Calculated properties

According to WC, a lutetium-on-magnesium substitution in geikielite (magnesium titanate) (1/8 substitution) (remark: doubtful: it includes the strain energy of another functional's geometry) has a substitutional energy of -0.74 eV.
At the SevenNet-l3i5 (machine-learned potential) level, an arsenic-on-sulfur substitution in LuLiS2 [R-3m] (1/14 substitution) shows a substitutional energy of 2.73 eV.
At the GGA-PBEsol level, a nitrogen-on-sulfur substitution (5-fold site) in SnMn2S4 [Cmmm] (1/16 substitution) shows a substitutional energy of 1.63 eV.
According to revTPSS, a thallium-on-aluminum substitution (15-fold site) in Al2Fe3Si3 [P-1] (1/8 substitution) (remark: doubtful: it includes the strain energy of another functional's geometry) has a substitutional energy of 2.65 eV.
At the GGA-PBEsol level, a titanium-on-europium substitution in LaEuI4 [C2/c] (1/4 substitution) shows a substitutional energy of 3.68 eV.
At the TM level, a hafnium-on-niobium substitution (site 1 of 2) in IrNb [Pmma] (1/12 substitution) (remark: doubtful: it includes the strain energy of another functional's geometry) shows a substitutional energy of -0.37 eV.
According to DFT-LDA, a gallium-on-aluminum substitution (site 1 of 5) in Al7AuSr2 [P4mm] (1/28 substitution) (remark: doubtful: it includes the strain energy of another functional's geometry) has a substitutional energy of -0.31 eV.
According to GGA-PBEsol, a germanium-on-antimony substitution (site 1 of 3) in AlIn7As5Sb3 [Pm] (1/6 substitution) has a substitutional energy of 0.80 eV.
According to PET-MAD-S 1.6 (machine-learned potential), Zn substituting for Ga in AgCuGa [P-6m2] (1 in 12) has a substitutional energy of -0.09 eV.
At the optB88-vdW level, a hydrogen-on-nitrogen substitution in Al6C3N2 [R-3m] (1/8 substitution) (remark: doubtful: it includes the strain energy of another functional's geometry) shows a substitutional energy of 4.44 eV.
According to WC, a tin-on-aluminum substitution in silver aluminum sulfide [P3m1] (1/9 substitution) (remark: doubtful: it includes the strain energy of another functional's geometry) has a substitutional energy of 2.41 eV.
According to GGA-PBEsol, a lithium-on-silver substitution (site 2 of 5) in CuAg [P4mm] (1/20 substitution) has a substitutional energy of -0.45 eV.